crystal  space group  functional  result
tetragonal AlZn2Ni3  No. 123  r²SCAN  resistivity times mean free path along worst axis 11.2 ×10⁻¹⁶ Ω m²
orthorhombic Au6TiMg5  No. 71  r²SCAN  resistivity times mean free path along worst axis 21.2 ×10⁻¹⁶ Ω m²; spin polarisation of current -16 %
orthorhombic AgPdYLa  No. 38  r²SCAN  resistivity times mean free path along worst axis 22.5 ×10⁻¹⁶ Ω m²
NdGa2Al2  I4/mmm  r²SCAN  resistivity times mean free path along worst axis 15.7 ×10⁻¹⁶ Ω m²
monoclinic Al2Ba3Ge4  No. 12  r²SCAN  resistivity times mean free path along worst axis 58.5 ×10⁻¹⁶ Ω m²
hexagonal Al3AgLa2  No. 194  r²SCAN  resistivity times mean free path along worst axis 23.8 ×10⁻¹⁶ Ω m²
hexagonal Al2IrZr6  No. 189  r²SCAN  resistivity times mean free path along worst axis 19.8 ×10⁻¹⁶ Ω m²
orthorhombic CoTa2P  No. 38  r²SCAN  resistivity times mean free path along worst axis 19.7 ×10⁻¹⁶ Ω m²
TaV3C2As2  P3m1  r²SCAN  resistivity times mean free path along worst axis 13.7 ×10⁻¹⁶ Ω m²
orthorhombic GaPt2La  No. 62  r²SCAN  resistivity times mean free path along worst axis 24.0 ×10⁻¹⁶ Ω m²
tetragonal Ir6NbZr  No. 123  r²SCAN  resistivity times mean free path along worst axis 11.7 ×10⁻¹⁶ Ω m²
monoclinic Ga4Au7La3  No. 12  r²SCAN  resistivity times mean free path along worst axis 27.9 ×10⁻¹⁶ Ω m²